## rhombohedral BiIn3O6 in R3, +2% biaxial strain in the (11-20) plane, other dimensions held
MACE-MPA-0 (machine-learned potential) results
strain energy E_s: 9.479 meV per atom
avg. in-plane stress (+ = tension): 5.158 GPa

## 6H-ZnS, +1.6% biaxial strain in the (0001) plane, other dimensions held
GGA-PBEsol results
strain energy E_s: 5.100 meV per atom
avg. in-plane stress (+ = tension): 2.808 GPa

## monoclinic HfTiO4 in Pc, -1.5% biaxial strain in the (010) plane, other dimensions held
PET-OMat-S (machine-learned potential) results
strain energy E_s: 8.207 meV per atom
avg. in-plane stress (+ = tension): -8.268 GPa

## B20 MnSi, +1.6% uniaxial strain along [111]
PET-OMat-S (machine-learned potential) results
strain energy E_s: 2.702 meV per atom
applied uniaxial stress (σ > 0 for tension): 4.654 GPa